First-principles data

crystal & space group & case & method & remark & result \\
\hline
W$_{3}$Nb & Pm-3n & - & DFT-PBEsol & doubtful & near-Fermi-level density of states (DOS, window half-width ≈ 0.2 eV) 0.669 states/eV per atom \\
alpha′-CoFe & - & (110) in-plane biaxial strain of +2.4% & MEAM (force field) & - & frequency of the lowest Γ-point optical mode (negative values denote imaginary frequencies) 243.2 1/cm \\
IrGe & P4/nmm & on the lattice of NiGe & DFT-HSE06 & - & near-Fermi-level density of states (DOS, window half-width ≈ 0.2 eV) 0.560 states/eV per atom; avg. Fermi velocity v$_{F}$ 5.303 10⁵ m/s \\
Ta$_{3}$Cr & P4/mmm & - & DFT-HSE06 & - & near-Fermi-level density of states (DOS, window half-width ≈ 0.2 eV) 0.851 states/eV per atom; avg. Fermi velocity v$_{F}$ 4.959 10⁵ m/s \\
Ti$_{2}$ZnN MAX phase & - & -1.2% uniaxial strain parallel to [1-100] & DFT-HSE06 & - & near-Fermi-level density of states (DOS, window half-width ≈ 0.2 eV) 0.340 states/eV per atom; strain energy per atom 1.924 meV per atom; uniaxial normal stress (compression negative) -3.938 GPa \\
Ti$_{2}$CuAl$_{3}$ & Pm & - & BEEF-vdW & - & near-Fermi-level density of states (DOS, window half-width ≈ 0.2 eV) 0.557 states/eV per atom \\
SrAuGaN & P4/nmm & - & optB88-vdW & - & cell volume per atom 19.5 Å³/atom \\
B$_{3}$As$_{2}$Sb & P3m1 & (10-10) in-plane biaxial strain of -1.5% & DFT-r2SCAN & - & strain energy per atom 7.141 meV per atom; average in-plane stress (tensile positive) -5.091 GPa \\
Nb$_{10}$CoIr & C2/m & - & DFT-PBEsol & - & near-Fermi-level density of states (DOS, window half-width ≈ 0.4 eV) 0.888 states/eV per atom; VRH shear modulus G 65.98 GPa; aggregate Young's modulus Y (VRH) 178.7 GPa; highest Gamma-point phonon wavenumber of the calculated cell 256.4 1/cm; polycrystalline Poisson's ratio ν (Hill average) 0.354; polycrystalline P-wave velocity 5.440 km/s \\
Al$_{8}$As$_{5}$Sb$_{3}$ & R3m & - & DFT-r2SCAN & - & calculated minimum vertical band gap 1.052 eV \\
WNb & P2$_{1}$/m & in the TaNb lattice & HSEsol & - & near-Fermi-level density of states (DOS, window half-width ≈ 0.2 eV) 0.669 states/eV per atom; avg. Fermi velocity v$_{F}$ 5.868 10⁵ m/s \\
Sr$_{2}$Pd$_{2}$Ag & Immm & - & MACE-MPA-0 (machine-learned potential) & - & ΔH$_{f}$ -0.56 eV atom⁻¹ \\
Pt2CuAl4 & P4/mmm & - & OFR2 & - & calculated E$_{gap}$ 0.00 eV \\
magnesium acetylide & P6/mmm & in the MgB$_{2}$ lattice & DFT-HSE06 & - & near-Fermi-level density of states (DOS, window half-width ≈ 0.2 eV) 0.323 states/eV per atom; avg. Fermi velocity v$_{F}$ 9.651 10⁵ m/s \\
Ba$_{3}$ZnO & Pm-3m & - & SCAN & - & ΔH$_{f}$ -1.17 eV atom⁻¹ \\
YNiCdSi2 & I-4m2 & - & DFT-PBEsol & - & ΔH$_{f}$ -0.52 eV atom⁻¹ \\
Ca$_{3}$Zn$_{3}$BiSb$_{2}$H$_{3}$ & R3 & - & DSH & - & calculated E$_{gap}$ 1.53 eV \\
CdGa$_{4}$P$_{4}$Se & R3m & - & DFT-PBEsol & doubtful & low-frequency dielectric constant 12.8 \\
Zn$_{5}$S$_{4}$Te & R3m & - & DFT-PBEsol & - & VRH shear modulus G 31.40 GPa; aggregate Young's modulus Y (VRH) 81.96 GPa; C$_{11}$ 115.5 GPa; C$_{12}$ 51.41 GPa; C$_{13}$ 40.75 GPa \\
TaSi & Pnma & +0.5% uniaxial strain parallel to [001] & OFR2 & - & near-Fermi-level density of states (DOS, window half-width ≈ 0.2 eV) 0.503 states/eV per atom; strain energy per atom 0.372 meV per atom; uniaxial normal stress (compression negative) 1.678 GPa \\
Al$_{4}$P$_{2}$AsSb & Pmm2 & - & GFN1-xTB (tight binding) & - & cell volume per atom 22.2 Å³/atom \\
Zr3C2 & R-3c & - & DFT-HSE06 & - & near-Fermi-level density of states (DOS, window half-width ≈ 0.2 eV) 0.418 states/eV per atom \\
Na$_{2}$In$_{3}$Br$_{2}$Cl$_{3}$ & Cm & - & DFT-PBEsol & - & one-third of the trace of the high-frequency dielectric tensor 4.738; direction-averaged n(0) 2.177 \\
Au$_{2}$InSnSb$_{2}$ & R3m & - & DFT-HSE06 & - & near-Fermi-level density of states (DOS, window half-width ≈ 0.2 eV) 0.358 states/eV per atom; VRH shear modulus G 7.18 GPa; aggregate Young's modulus Y (VRH) 20.86 GPa; C$_{11}$ 84.20 GPa; C$_{12}$ 65.30 GPa; C$_{13}$ 72.25 GPa \\
TiSn3S5Se3 & P3m1 & - & rVV10 & doubtful: the gap is so narrow that the bands may be inverted & hole effective mass m$_{h}$* harmonically averaged over directions 0.314 m_0 \\
Ba$_{2}$GeI$_{6}$ & R-3m & - & rVV10 & - & K$_{0}$ 15 GPa \\
Ba$_{2}$GaAl & R3m & ε$_{biax}$ = +4.5% in the (0001) plane, all other strains zero & mBEEF & - & near-Fermi-level density of states (DOS, window half-width ≈ 0.2 eV) 0.526 states/eV per atom; avg. Fermi velocity v$_{F}$ 2.526 10⁵ m/s; average in-plane stress (tensile positive) 2.520 GPa \\
AgCd$_{2}$AlS$_{4}$ & I-42m & - & DFT-PBEsol & - & cell volume per atom 22.6 Å³/atom \\
AlGa$_{3}$AsSb$_{3}$ & Pmm2 & - & PET-OMAD-S (machine-learned potential) & - & θ$_{D}$ from the mean sound velocity 261.0 K \\
Au$_{2}$AgCu$_{2}$Sn & P-4m2 & - & PET-OMat-S (machine-learned potential) & without LO-TO splitting & highest phonon wavenumber at q = 0 (without LO–TO splitting) 167 1/cm \\
Ti$_{2}$Si$_{5}$C$_{7}$ & R3m & - & DFT-r2SCAN & - & ΔH$_{f}$ -0.27 eV atom⁻¹ \\
Ag$_{2}$GeSiTe$_{4}$ & Fmm2 & - & revTPSS & - & near-Fermi-level density of states (DOS, window half-width ≈ 0.2 eV) 0.038 states/eV per atom \\